Simulation summary

Mo₃Si₄ (space group I4/mmm) (wavelength: 1550, thickness: 10) was studied in DFT-PBEsol, where its optical reflectivity at a wavelength of 1550 nm equals 46 %, its −ε1/ε2 at 1550 nm equals 0.00, its L* equals 76, its a* (redness/greenness) equals 0.00, its colour coordinate b* equals 3 and its CIE 1976 a,b chroma equals 3.